First-principles data

Calculations on Rh6Sn5Bi (space group P-6, no. 174) with r²SCAN yield a shear modulus of 59 GPa and a Young's modulus of 155 GPa.
With r²SCAN, we obtain for CoIrSb6 (space group Pmmn) a bulk modulus of 99 GPa.
Calculations on YGaAlSi (space group Cmcm) with r²SCAN yield a density of 4.70 g/cm³, an energy above competing phases of 74 meV/atom, a cohesive energy of 4.28 eV/atom and a states at Fermi level of 0.41 per eV per atom.
Calculations on Rb2K4O (space group P-6m2, no. 187) with r²SCAN yield a width of the hyperbolic range of photon energy of 0.00 eV, a chroma C* of 20, a lightness L* of 79, a redness a* of -1, a yellowness b* of 20 and a least plasma energy over polarisations of 1.86 eV.
Calculations on WRe3C2 (space group P6_3/mmc, no. 194) with GGA-PBEsol yield a density of 18.31 g/cm³, an energy above competing phases of 38 meV/atom and a states at Fermi level of 0.33 per eV per atom.
With r²SCAN, we obtain for Y3InCN (space group P6_3mc, no. 186) a net magnetic moment of 0.00 μB/atom.
Calculations on CaMg5Au (space group Cmcm, no. 63) with r²SCAN yield a volume of 23.3 Å³/atom.
Calculations on Tb3Au5Zn6 (space group Immm) with phonons alone in r2SCAN, at 300 K yield a mean free path of electrons at 300 K in r2SCAN of 5.1 nm.